Calculated properties

HfMoO4(TeO3) (P3, #143) / r2SCAN+rVV10 / energy of formation: -2.29 eV per atom